First-principles data

LDA run on VSn2(0001) slab in #181, film 12.1 angstroms in thickness finished: DOS near E_F (about ±0.2 eV) = 1.085 states/eV per atom, spin polarization P close to the Fermi level = 12.47 %, maximum local spin moment = 1.848 μ_B
PBEsol+U run on fluorite neptunium(IV) oxide finished: maximum local spin moment = 2.658 μ_B
TASK run on MgPb2Sn2Se5 in Imm2, (010) surface, 12.0 Å film finished: EA = 2.68 eV
r2SCAN run on Ru2Co5 in #166 finished: average volume per atom = 11.9 Å³/atom
PBEsol run on Fe3Co4(101) slab in #139, film 8.3 angstroms in thickness finished: ⟨d_NN⟩ = 2.356 angstrom, slab thickness d between the centres of the outermost atoms = 7.636 angstrom, shortest interatomic distance d_min = 2.318 angstrom
PBEsol run on WMo2Cr in #216, point defect Cu(Cr), 1/8 substitution (remark: doubtful) finished: ΔE_sub = 1.16 eV
PBEsol run on magnesium hexafluorozirconate (MgZrF6) in #225, point defect Lu(Zr), 1/4 substitution finished: computed widest DOS gap near the Fermi level E_F = 6.723 eV, computed HOMO-LUMO gap = 0.000 eV
LDA run on Y3PSb2 in I4/mmm, (100) surface, 8.4 Å film finished: DOS near E_F (about ±0.2 eV) = 0.285 states/eV per atom